Q: What does r2SCAN+rVV10 give for telluronevskite (Bi3TeSe2)?
A: The mean atoms-in-molecules (AIM) charge on Bi is 0.68 e, the mean atoms-in-molecules (AIM) charge on Te is -0.68 e and the mean atoms-in-molecules (AIM) charge on Se is -0.68 e.